DFT results

La2Pd3CuAl4 (P-4m2) by PBEsol+SOC => theoretical band gap 0.00 eV
MgZn3Se3Te (Amm2) by HSEsol => theoretical band gap 2.09 eV
Ni2Zn (Immm) by PBEsol+SOC => theoretical band gap 0.00 eV
Pb3Zn3S4Te2 (P3m1) by HSE06 => theoretical band gap 0.64 eV